First-principles data

[transition-state theory on HSE06-D3(BJ)//r2SCAN+rVV10] methylated a-SiO2 representing SiOCH, with surface densities of 2.8 nm⁻² for Si-CH3 and 1.4 nm⁻² for OH, reaction [C2H3O2]* + Ru(acac)3 → acac* + [C2H3O2]Ru(acac)2 (Ru(acac)3 = tris(acetylacetonato)ruthenium) at a full inhibitor layer of acetic acid (bound by AcOH + OH* → C2H3O2* + H2O; 0.7 per nm²), 1.45 nm² surface unit cell, gas-phase pressure of 10 Pa (remark: not checked against measurements; a higher saddle may lie on the way; an unconfirmed saddle; crowded by its periodic images; one patch of a glass that a learned potential made; the slab may have a lower form; with estimated vibrations): log10 of the rate constant of the reaction from the adsorbed state in s⁻¹ (250 °C) = -14.9